Simulation summary

At the DFT-LDA level, GeMgN₄Sn₂ in I4̄, tetragonal shows a lattice constant a of 5.009 Å, a lattice constant c of 8.926 Å, a density of 5.789 g/cm³ and a mean distance to the nearest neighbour of 1.987 Å.
At the PBE+D3(BJ) level, ordered WSe₁.₅Te₀.₅ in P3m1, trigonal (-1% biaxial strain parallel to (0001)) shows a lattice constant a of 3.300 Å, a lattice constant c of 13.08 Å, a density of 9.856 g/cm³, a mean distance to the nearest neighbour of 2.565 Å, a shortest distance from Se to its first shell of neighbours of 2.531 Å and a longest distance from Se to its first shell of neighbours of 2.540 Å.
At the DFT (PBEsol) level, Cl₃CsSr in Cm, monoclinic shows a volume of 36 Å³/atom.
According to PET-OMat-S (machine-learned potential), Pb₂S₄SeZn₃ in Imm2, orthorhombic (remark: without LO-TO splitting) has a highest zone-center phonon frequency of 289 cm-1.
According to DFT (PBE), Ge4SiC3 in P3m1 has a volume of 16 Å³/atom.
At the r2SCAN meta-GGA level, CuPt-ordered InP₀.₅As₀.₅ (uniaxial strain ε = -0.5% along [0001]) shows a lowest optical phonon at the zone centre (negative if imaginary) of 48.89 cm⁻¹.
According to SCAN, K4BiAsO5 in Amm2 (remark: doubtful: it includes the strain energy of another functional's geometry) has a formation energy of -1.5 eV/atom.
At the SevenNet-0 (machine-learned potential) level, In3As2Sb in Cm shows a bulk modulus of 40 GPa.